methylated amorphous SiO2 (a model of SiOCH), with 2.8 Si-CH3 and 1.4 OH per nm², carrying the product of O-H* + Ru(dmbd)(CO)3 → O-Ru(CO)3(dmbd·H)*, H2 adsorbed, 1.45 nm² cell
functional: transition-state theory on rev-vdW-DF2//r2SCAN+rVV10
remark: not checked against measurements; one patch of a glass that a learned potential made; the slab may have a lower form
log10 of the rate constant of molecular desorption in s⁻¹ (150 °C): 12.7
log10 of the rate constant of molecular desorption in s⁻¹ (250 °C): 12.7
log10 of the rate constant of molecular desorption in s⁻¹ (350 °C): 12.7
log10 of the rate constant of molecular desorption in s⁻¹ (450 °C): 12.6